DFT results

LiTbSe2 (space group R-3m), interstitial Li, in the growth that favours it most by r²SCAN with HSE06 band edges -> formation energy with Fermi level in mid gap -0.40 eV
O3VZn (space group Cmcm, orthorhombic), (101) facet, terminated by O3VZn over O3VZn by r²SCAN+U -> moment within spheres of topmost atoms (V) 0.69 μB